Computed values

crystal	symmetry	system	method	remark	result	measured
Zn2AlPN4	I-4	-	hybrid DFT (HSE06)	-	calculated minimum direct energy gap 5.035 eV	-
ordered Mg0.25Cd0.75S	R3m, No. 160	-	vdW-DF-cx	-	calculated minimum direct energy gap 1.510 eV	-
Al3AsIn2P4	R3m, No. 160	-1.6% (0001) biaxial strain	WC	-	calculated minimum direct energy gap 1.186 eV	-
zirconium germanate	P4/nbm, No. 125	+1% (001) biaxial strain	GW (G0W0 from r2SCAN)	-	calculated minimum direct energy gap 5.411 eV	-
C18H14O2Se2	P-1	-0.75% biaxial strain in the (010) plane	DD-r2SCANH	doubtful: the k-mesh, or the interpolation on it, may be too coarse	calculated minimum direct energy gap 1.579 eV	-
AsN5Sc6	P31m, No. 157	+1% biaxial strain in (0001), no Poisson relaxation	DFT (PBEsol)	-	calculated minimum direct energy gap 1.749 eV	-
C4HN5	P21/c, No. 14	-	HSE06+D3(BJ)	-	calculated minimum direct energy gap 5.130 eV	-
F5K2NaOSn	I4mm, No. 107	-	LDA+U	-	calculated minimum direct energy gap 2.616 eV	-
CoB4O7	Cmcm	spins alternating (001) planes	hybrid DFT (HSE06)	-	calculated minimum direct energy gap 5.108 eV; largest atomic spin magnetic moment 2.743 Bohr magnetons	-
BiI2	C2/m, No. 12	-	PBEsol+D3(BJ)	-	calculated minimum direct energy gap 0.619 eV	-
Cd3Mg2STe4	Cm	-	hybrid DFT (HSE06)	-	calculated minimum direct energy gap 1.975 eV; Voigt–Reuss–Hill shear modulus 14.98 GPa; E_VRH 40.08 GPa; Poisson's ratio νH in the Hill approximation 0.338; longitudinal acoustic velocity (polycrystalline average) 3.586 km/s; isotropic aggregate VS 1.774 km/s	-
Ag2ZnSiSSe3	Cm	+2.4% biaxial strain in the (001) plane	DFT (PBEsol)	-	calculated minimum direct energy gap 0.627 eV	-
Ba3Se4Zn	R-3c, No. 167	uniaxially strained by +1.6% along [0001], zero transverse strain	B1WC	-	calculated minimum direct energy gap 2.732 eV; median optical transition energy 6.423 eV	-
Bi2Se3	P31c	-	revM06	-	calculated minimum direct energy gap 2.530 eV	Bi2Se3 (tetradymite, R-3m): band gap = 0.27 eV (298 K)
I3InZn	C2/m, No. 12	-	DFT (r2SCAN)	-	calculated minimum direct energy gap 2.988 eV	-
AlGaO7Zn4	P63/mmc, No. 194	+3% (0001) biaxial strain	TASK	-	calculated minimum direct energy gap 2.723 eV	-